hybrid DFT (HSE06) gives C on O's site with added H near the interface of amorphous SiO2 on amorphous InGaZnO4 (model 2) (1.7 Å from interface 1 on the amorphous SiO2 side) (remark: one site in one model; the passivant doesn't stay bonded at the defect; its depth differs with its charge; not checked against measurements) a dissociation energy for release of a free H atom, defect charge q = +2 in both initial and final states of 3.29 eV.
scalar-relativistic LDA predicts that the Rh + W system (two neutral atoms in free space) (lowest electronic state found, head-on collision, vs. center-of-mass energy) (remark: not checked against measurements) has a minimum internuclear distance at a collision energy of 300 eV of 0.943 Å, a minimum internuclear distance at a collision energy of 1000 eV of 0.719 Å and a minimum internuclear distance at a collision energy of 3000 eV of 0.530 Å.